| formula | symmetry | method | reflectance (λ = 450 nm) [%] | reflectance (λ = 550 nm) [%] | reflectance (λ = 633 nm) [%] | reflectance (λ = 650 nm) [%] |
|---|---|---|---|---|---|---|
| Ni₂CaSi | R3̄m | DFT (r2SCAN) | 48 | 42 | 51 | 53 |
| Tl₂LaLi | Fm3̄m | DFT (r2SCAN) | 62 | 57 | 63 | 64 |
| Al₄Zn₃AgLa₂ | P4̄m2 | DFT (r2SCAN) | 55 | 57 | 58 | 58 |
| Ga₄PtRuSc₂ | Amm2 | DFT (r2SCAN) | 50 | 48 | 55 | 55 |